Within DFT-PBEsol, V₂Ir₃ (space group Immm, No. 71) (at 12 gigapascals) is found to have a volume of 13.1 Å³/atom.
Mn₂OSe (space group I4̄2d, No. 122) was studied in DFT-r2SCAN (remark: not the ground state; doubtful: the gap is so narrow that the bands may be inverted), where its hole mass (harmonic mean over directions) equals 0.204 m_e.
Within DFT-PBEsol, PdCu₂Sn₄ (space group R3̄m, No. 166) is found to have a bulk modulus of 90 GPa.
Sr₃Se₂Te (space group P3̄m1, No. 164) (using the Ba₃Se₂Te cell parameters) was studied in DD-RSH-CAM, where its theoretical smallest direct gap equals 3.159 eV.
Within DFT-PBEsol, ZrV₅O₃ (space group P31m, No. 157) is found to have an energy of formation of -1.27 eV/atom.
Pd₅Pt (space group Cmmm, No. 65) was studied in DFT-HSE06, where its density of states within about 0.2 eV of the Fermi level equals 1.207 states/eV per atom.
Within MACE-MPA-0 (machine-learned potential), NaAlSe2 (space group C2) is found to have a lowest optical phonon at the zone centre (negative if imaginary) of 49.62 cm⁻¹.
Ag₂AlGaS₄ (space group I4̄, No. 82) was studied in DFT-r2SCAN, where its volume equals 21.4 Å³/atom.
VRuBi (space group F-43m) was studied in PET-MAD-S 1.6 (machine-learned potential), where its energy of formation equals 0.11 eV/atom.
Within DFT-PBEsol, AlScN₂ (space group C2/m, No. 12) ((100)-plane biaxial strain: -1.5%) is found to have an energy relative to the unstrained cell of 7.817 meV/atom and a mean in-plane stress, positive in tension of -8.706 GPa.
Within HISS, HfTaPdSi2 (space group Cm) is found to have a theoretical band gap of 0.00 eV.
Within DFT-HSE06, KNaCuAs (space group Ama2, No. 40) is found to have a density of 3.316 g/cm³, a mean distance to the nearest neighbour of 2.779 Å, a lattice constant a of 5.662 Å, a lattice constant b of 7.456 Å, a lattice constant c of 9.515 Å and a mean distance from Na to its 15 nearest neighbours of 3.530 Å.
MgCd₃SeTe₃ (space group P3m1, No. 156) (under uniaxial strain of +1.5% in the [112̄0] direction) was studied in DFT-HSE06 (remark: without LO-TO splitting), where its top optical phonon equals 262 cm-1.
Ba₂CdCu (space group R3m, No. 160) was studied in DFT (LDA), where its density of states within about 0.2 eV of the Fermi level equals 0.852 states/eV per atom and its mean Fermi velocity equals 3.934 10⁵ m/s.
Within PBEsol+DMFT, MnFePtAl (space group F-43m) is found to have a theoretical band gap of 0.00 eV.
Within SevenNet-l3i5 (machine-learned potential), Sc₂PbSnO₆ (space group R3, No. 146) is found to have a volume of 13.4 Å³/atom.
Within MACE-MPA-0 (machine-learned potential), Ag2SiS3 (space group Cmc21) is found to have a shear modulus (Hill average) of 13.25 GPa, a Young's modulus (Hill average) of 36.54 GPa, a highest zone-centre vibration of the computed cell of 540.6 cm⁻¹, a Poisson's ratio (Hill average) of 0.378, a longitudinal speed of sound in a polycrystal of 3.986 km/s and a transverse speed of sound in a polycrystal of 1.763 km/s.
Within DFT-r2SCAN, Ba2SrO3 (space group Immm) is found to have a mean electron mass of 0.51 m_e.
Ti₄AuSiC₂ (space group P6̄m2, No. 187) was studied in DFT (LDA), where its density of states within about 0.2 eV of the Fermi level equals 0.590 states/eV per atom.
Ca₂Cu (space group I4/mmm, No. 139) was studied in SCAN, where its energy of formation equals -0.05 eV/atom.
Within SevenNet-0 (machine-learned potential), ZrIn2Al (space group I-4m2) is found to have an elastic constant C11 of 96.52 GPa, an elastic constant C12 of 99.70 GPa, an elastic constant C13 of 54.20 GPa, an elastic constant C33 of 122.7 GPa and an elastic constant C44 of 17.34 GPa.
In2Ga2P3Sb (space group Cmm2) was studied in DFT-r2SCAN, where its lowest optical phonon at the zone centre (negative if imaginary) equals 62.08 cm⁻¹, its mean lattice thermal conductivity at 300 K equals 21.16 W/(m K) and its mean lattice thermal conductivity at 300 K with a single isotope of each element equals 21.52 W/(m K).
Within HSE06+D3(BJ), InSe₃ (space group P1, No. 1) is found to have a bulk modulus of 24 GPa.
Within rMS-RPBEl, ScAgCuSi (space group F4̄3m, No. 216) (using the ScAgCuAl cell parameters) is found to have a density of states within about 0.2 eV of the Fermi level of 0.331 states/eV per atom and a mean Fermi velocity of 7.522 10⁵ m/s.